{"formula": "GaAl2As3", "sg": "P63mc", "case": "(10-10) surface, 3.5 Å film", "xc": "PBEsol+D3(BJ)", "calculated smallest direct gap [eV]": 2.161}
{"formula": "Mo2CrPtN", "sg": "P4/mmm", "case": "V_Mo^{0}, 30-atom supercell, referenced to the pure elements", "xc": "DFT (PBEsol)", "defect formation energy [eV]": 1.4}
{"formula": "MgCd2S2Te", "sg": "P3m1", "xc": "HISS+SOC", "calculated smallest direct gap [eV]": 0.986, "hole mass (harmonic mean over directions) [m_e]": 0.294}
{"formula": "Bi2Si3O9", "sg": "P63/m", "case": "Pt_Si, 1 out of 6", "xc": "HSE06 hybrid DFT", "lattice constant a [Å]": 6.861, "lattice constant c [Å]": 9.651, "mean distance from the doped site to its 4 nearest neighbours [Å]": 1.929, "change in volume per atom [%]": 0.086}
{"formula": "TiV2WN2", "sg": "Imm2", "xc": "r²SCAN+SOC", "energy of formation [eV/atom]": -0.9}
{"formula": "CoNi2Cu (11-20) surface", "sg": "R-3m", "case": "4.9 Å slab", "xc": "HSE06 hybrid DFT", "work function [eV]": 4.2}
{"formula": "InGa3Se2S2", "sg": "P-3m1", "case": "Al_Ga (next to 1 Ga and 3 Se), 1 out of 18", "xc": "r²SCANh", "calculated widest gap near the Fermi level [eV]": 2.029, "calculated gap between filled and empty levels [eV]": 2.029}
{"formula": "Ni2SeTe2", "sg": "P-1", "xc": "HSEsol", "density of states within about 0.2 eV of the Fermi level [states/eV per atom]": 0.427}